Computed values

single gold adatom at the B-type step edge, with its triangular microfacet, on iridium (111); r2SCAN+rVV10; first-neighbor distance to Ir at the foot of the step: 2.71 Å; qB at the foot of the step: -0.12 e; unsigned Hirshfeld atomic spin moment at the foot of the step: 0.00 μB